crystal  symmetry  experimental value  functional  result
Mn6O11(OH)  Cc  -  r2SCAN  largest atom-resolved magnetic moment 2.96 μB; saturation magnetization 0.00 T; ferromagnetic stabilization energy relative to the lowest competing magnetic order -33 meV per magnetic atom
delafossite cuprous ferrite  R-3m  formation enthalpy = -127.3 kcal/mol (single crystal, 298 K)  r²SCAN+U+rVV10  formation enthalpy -1.3 eV/atom